First-principles data

According to r²SCAN+rVV10 shifted to the HSE06 gap, Rb2ZrTe3 (P21/c, No. 14) has a 589 nm index of refraction with vibration direction approximately normal to (100) of 3.27, a refractive index along the b axis at 589 nm of 3.31 and a refractive index at 7° from [001] at a wavelength of 589 nm of 3.38.
According to r²SCAN+rVV10 shifted to the HSE06 gap, RbTlPu2Cl8 (P2/m, No. 10) has an index of refraction at 30° to the a-axis for a wavelength of 589 nm of 1.66, a refractive index along the b axis at 589 nm of 1.73 and a refractive index at 29° from [001] at a wavelength of 589 nm of 1.76.
At the r²SCAN+rVV10 shifted to the HSE06 gap level, ZrSeS (Pmn21, No. 31) shows a RI at 589 nm (along a) of 4.41, a refractive index along the b axis at 589 nm of 4.43 and a refractive index for 589 nm light polarised parallel to the c-axis of 3.19.
According to r²SCAN shifted to the HSE06 gap, CaMg2MnS4 (I4/mmm, No. 139) has an index of refraction at 589 nm for light polarized perpendicular to the c-axis of 2.40 and a refractive index for 589 nm light polarised parallel to the c-axis of 2.36.
At the r²SCAN shifted to the HSE06 gap level, SrPbHg2F8 (I-4m2, No. 119) shows an index of refraction at 589 nm for light polarized perpendicular to the c-axis of 1.77 and a refractive index for 589 nm light polarised parallel to the c-axis of 1.76.
At the r²SCAN shifted to the HSE06 gap level, Ba4Ga2O7 (P21/c) shows a refractive index at 35° from [001] at a wavelength of 589 nm of 1.90, an index of refraction at 26° to the a-axis for a wavelength of 589 nm of 1.90 and a refractive index along the b axis at 589 nm of 1.91.
According to r²SCAN+U shifted to the HSE06 gap, CuMgCoF6 (C2/c, No. 15) has an index of refraction at 589 nm for light polarized perpendicular to the ab-plane of 1.51, a refractive index along the b axis at 589 nm of 1.51 and a RI at 589 nm (along a) of 1.53.
According to r²SCAN+rVV10 shifted to the HSE06 gap, RbGeBr2F (P21/m, No. 11) has an index of refraction at 3° to the a-axis for a wavelength of 589 nm of 1.62, an index of refraction at 589 nm almost perpendicular to the ab-plane of 1.88 and a refractive index along the b axis at 589 nm of 1.90.
At the r²SCAN shifted to the HSE06 gap + spin-orbit coupling level, K2BiAlTe4 (I-42m, No. 121) shows an index of refraction at 589 nm for light polarized perpendicular to the c-axis of 2.53 and a refractive index for 589 nm light polarised parallel to the c-axis of 3.97.
According to r²SCAN shifted to the HSE06 gap, RbClF4 (I4/mcm) has an index of refraction at 589 nm for light polarized perpendicular to the c-axis of 1.55 and a refractive index for 589 nm light polarised parallel to the c-axis of 1.73.
At the r²SCAN shifted to the HSE06 gap + spin-orbit coupling level, C8H20I4N2O2Pb (C2/c, No. 15) shows a refractive index for 589 nm light polarised parallel to the c-axis of 2.08, a refractive index along the b axis at 589 nm of 2.13 and a RI (589 nm, ⊥ bc plane) of 2.19.
According to r²SCAN+U shifted to the HSE06 gap, SrMn2(PO4)2 (R-3, No. 148) has an index of refraction at 589 nm for light polarized perpendicular to the c-axis of 1.76 and a refractive index for 589 nm light polarised parallel to the c-axis of 1.75.
At the r²SCAN shifted to the HSE06 gap + spin-orbit coupling level, LaIrF6 (P-31c, No. 163) shows an index of refraction at 589 nm for light polarized perpendicular to the c-axis of 1.60 and a refractive index for 589 nm light polarised parallel to the c-axis of 1.63.
According to r²SCAN+rVV10 shifted to the HSE06 gap, SnGe2S6 (C2/c) has an index of refraction at 589 nm almost perpendicular to the ab-plane of 2.53, a refractive index along the b axis at 589 nm of 2.58 and an index of refraction at 10° to the a-axis for a wavelength of 589 nm of 2.67.
At the r²SCAN shifted to the HSE06 gap level, SrIrSbO6 (P-31c, No. 163) shows an index of refraction at 589 nm for light polarized perpendicular to the c-axis of 0.80 and a refractive index for 589 nm light polarised parallel to the c-axis of 2.29.
According to r²SCAN shifted to the HSE06 gap + spin-orbit coupling, BaCaPa2O7 (I-4m2, No. 119) has an index of refraction at 589 nm for light polarized perpendicular to the c-axis of 1.92 and a refractive index for 589 nm light polarised parallel to the c-axis of 1.96.